Calculations on CsLaTe4 in P4/nbm with r²SCANh yield a calculated band-gap energy of 1.21 eV.
With DFT (r2SCAN), we obtain for YAlO3 in P63cm a calculated band-gap energy of 4.69 eV.
With DFT (r2SCAN), we obtain for Al3Mo8N16 in P2/m a formation energy of -0.52 eV/atom.
Calculations on Zn2Ni11O13 in Immm with hybrid DFT (HSE06) yield a calculated direct band gap of 4.19 eV, a mass density of 6.83 g/cm³ and a formation energy with respect to competing phases of 24 meV per atom.
Calculations on Li3Rh4AgCd4Sn4 in P-42m with r²SCAN+rVV10 yield a mass density of 9.03 g/cm³, a formation energy with respect to competing phases of 66 meV per atom, a cohesion energy of 3.48 eV/atom and a DOS at the Fermi level of 0.40 per eV per atom.
Calculations on the (0001) surface of CoMnV5N7 in P3m1 with DFT (r2SCAN) yield a surface energy γ of 2.18 J/m2.
Calculations on HgIn2SnP4 in I-4 with DFT (PBEsol) yield a shear modulus of 31 GPa and a Young's modulus of elasticity of 81 GPa.
With r²SCAN+rVV10, we obtain for Na4CuSc2In3ZrS12 in C2/m a compression modulus of 57 GPa.
Calculations on Gd2Zr2O7 in Fd-3m with DFT (r2SCAN) yield a largest local moment of 6.86 μ_B, a magnetization of 0.00 T and a FM stabilisation energy against the most favourable competing order of -2 meV per magnetic atom.
With hybrid DFT (HSE06), we obtain for α-SnS in Pnma a calculated direct band gap of 1.48 eV and a calculated SOC-corrected band gap of 1.16 eV. Measurements on it find a smallest direct gap of 1.3 eV (orthorhombic, bulk) and a band gap of 1.08 eV (orthorhombic).
Calculations on a neutral N vacancy in Li5Mo7N12 in Cmc21 (N-rich) with DFT (r2SCAN) yield a defect formation energy of 1.09 eV.
Calculations on the (10-10) facet of Ir2CuB in P63/mmc with DFT (r2SCAN) yield a work function Φ of 5.33 eV.
Calculations on Ho3Ni6Si2 in Im-3m with DFT (r2SCAN) yield a shear modulus of 78 GPa and a Young's modulus of elasticity of 195 GPa.
Calculations on LiGa2SbSe2 in P63mc with r²SCAN+rVV10 yield a shear modulus of 25 GPa and a Young's modulus of elasticity of 63 GPa.
Calculations on Ta3HgC2S2 in R-3m with DFT (r2SCAN) yield a magnetic moment per atom of 0.00 μ_B/atom.
Calculations on Zr3TeO8 in P-1 with DFT (r2SCAN) yield a formation energy of -3.03 eV/atom.